{"compound": "lanthanum molybdenum sulfide (LaMo6S8)", "space_group": "R-3", "system": "chlorine replacing sulfur (4-fold site), 1 out of 16", "method": "DFT-PBE", "substitution energy E_sub [eV]": 0.29}
{"compound": "trigonal selenium", "space_group": "P3_121", "system": "substitutional antimony, 1 out of 27", "method": "r2SCAN+D4", "remark": "doubtful: it includes the strain energy of another functional's geometry", "substitution energy E_sub [eV]": 0.25}
{"compound": "chromium silicon telluride (CrSiTe3)", "space_group": "R-3", "system": "aluminum replacing silicon, 1 out of 6", "method": "SevenNet-l3i5+D3(BJ) (machine-learned potential)", "substitution energy E_sub [eV]": -0.30}
{"compound": "Lu2MgS4", "space_group": "I4_1/amd", "system": "silver replacing magnesium, 1 out of 4", "method": "RPBE", "substitution energy E_sub [eV]": 3.39}
{"compound": "rock-salt zinc oxide", "space_group": "Fm-3m", "system": "antimony replacing zinc, 1 out of 27", "method": "PBE+D3(BJ)", "substitution energy E_sub [eV]": 3.38}
{"compound": "VSi2", "space_group": "P3112", "system": "Bi substituting for Si, 1 in 18", "method": "DFT (LDA)", "remark": "doubtful: it includes the strain energy of another functional's geometry", "substitution energy E_sub [eV]": 3.51}
{"compound": "Ge4Si3Sn", "space_group": "P-43m", "system": "gallium replacing tin, 1 out of 4", "method": "DFT-PBEsol", "remark": "doubtful", "substitution energy E_sub [eV]": -0.22}
{"compound": "chalcopyrite silver aluminum telluride", "system": "indium replacing aluminum, 1 out of 10", "method": "r2SCAN+D3(BJ)-ATM", "remark": "doubtful: it includes the strain energy of another functional's geometry", "substitution energy E_sub [eV]": 0.29}
{"compound": "Cu2In2S3Se", "space_group": "C2", "system": "Cl substituting for S (site 1 of 2), 1 in 12", "method": "MACE-MPA-0 (machine-learned potential)", "substitution energy E_sub [eV]": 0.15}
{"compound": "Al2PSb", "space_group": "P-4m2", "system": "Te substituting for Sb, 1 in 8", "method": "MACE-MPA-0 (machine-learned potential)", "substitution energy E_sub [eV]": -0.33}
{"compound": "Al3CuTi", "space_group": "P3m1", "system": "zinc replacing copper, 1 out of 6", "method": "PET-MAD-S 1.6 (machine-learned potential)", "substitution energy E_sub [eV]": 0.34}
{"compound": "CaO8Ta2Zr", "space_group": "C2", "system": "molybdenum replacing tantalum (site 2 of 2), 1 out of 4", "method": "DFT-PBEsol", "substitution energy E_sub [eV]": 3.53}
{"compound": "B27 titanium monosilicide", "system": "indium replacing silicon, 1 out of 16", "method": "DFT-PBE", "substitution energy E_sub [eV]": 2.33}
{"compound": "AsBa2Br2K", "space_group": "Amm2", "system": "strontium replacing barium, 1 out of 8", "method": "DFT-PBEsol", "remark": "doubtful: it includes the strain energy of another functional's geometry", "substitution energy E_sub [eV]": 0.11}
{"compound": "B4Fe2Mo", "space_group": "Immm", "system": "tungsten replacing molybdenum, 1 out of 5", "method": "MACE-MPA-0 (machine-learned potential)", "substitution energy E_sub [eV]": 0.39}
{"compound": "double perovskite Ba2CaIrO6", "system": "strontium replacing barium, 1 out of 6", "method": "vdW-DF2", "remark": "doubtful: it includes the strain energy of another functional's geometry", "substitution energy E_sub [eV]": 0.26}
{"compound": "C4Si2TaW", "space_group": "P3m1", "system": "phosphorus replacing carbon (next to 3 Si and 1 Ta), 1 out of 16", "method": "r2SCAN+rVV10", "remark": "doubtful: it includes the strain energy of another functional's geometry", "substitution energy E_sub [eV]": -0.36}
{"compound": "C2NbTa", "space_group": "R-3m", "system": "manganese replacing tantalum, 1 out of 7", "method": "DFT-PBEsol", "substitution energy E_sub [eV]": 2.49}
{"compound": "tin carbide (SnC)", "space_group": "P3m1", "system": "oxygen replacing carbon (site 1 of 3), 1 out of 12", "method": "DFT-PBE", "substitution energy E_sub [eV]": -1.93}
{"compound": "Hf3S6Se4Ta2", "space_group": "P3m1", "system": "bismuth replacing selenium (site 4 of 4), 1 out of 12", "method": "rev-vdW-DF2", "remark": "doubtful: it includes the strain energy of another functional's geometry", "substitution energy E_sub [eV]": 2.71}
{"compound": "fluorite-type cobalt disilicide", "space_group": "Fm-3m", "system": "zinc replacing cobalt, 1 out of 8", "method": "DFT-r2SCAN", "substitution energy E_sub [eV]": 2.13}
{"compound": "Si4TaTi", "space_group": "F222", "system": "zirconium replacing titanium, 1 out of 6", "method": "DFT-PBEsol", "substitution energy E_sub [eV]": 0.17}
{"compound": "iron(II) iodide (FeI2)", "space_group": "P-3m1", "system": "indium replacing iron, 1 out of 8", "method": "rev-vdW-DF2", "substitution energy E_sub [eV]": -0.94}
{"compound": "HfPtSe6Ta", "system": "sulfur replacing selenium (next to 1 Hf and 2 Ta) in a sheet, 1 out of 18", "method": "DFT-r2SCAN", "remark": "doubtful: it includes the strain energy of another functional's geometry", "substitution energy E_sub [eV]": -0.43}